Computed values

When a surface O atom (bonded to O and 3 Hf; 4.6 Å below the adsorbate-free surface's top heavy atom; one of 2 alike) beside reacted XeF2 (split into Xe (with no bond to the surface) and 2 × F (on Hf)) on a-HfO2 with OH coverage of 6.7 nm⁻² (coverage = 0.84/nm2) is calculated with r²SCAN on r²SCAN+rVV10 geometries (remark: one small patch, and a learned potential made the glass; other products may be lower; less sure, as electrons probably drifted into a level that the hole pulls down), the Bader charge on O in the core-hole state, including the charge of the hole is -0.42 e.

We ran r²SCAN on As on Si's site next to Ga on Si's site in α-quartz SiO2 [P3221] (charge 0, atom: O with 1 As at 1.65 Å and 1 Ga at 1.89 Å, 1.6 Å from the defect) and found that its QTAIM atomic charge of O in the ground state is -1.15 e and its defect-induced change in the Bader charge on oxygen is 0.48 e.

When a surface O atom (bonded to 3 Al, and to Hf of the adsorbate; level with the adsorbate-free surface's top heavy atom) beside the adsorbed product of the step HfCl3* → HfCl2* + Cl* (earlier: HfCl4 dissociates at its bond to Cl) on clean α-Al2O3(0001) slab (coverage = 0.73/nm2) is calculated with r²SCAN on r²SCAN+rVV10 geometries (remark: the product may have lower forms), the atoms-in-molecules (AIM) charge on O in the ground state is -1.59 e and the Bader charge on O in the core-hole state, including the charge of the hole is -0.93 e.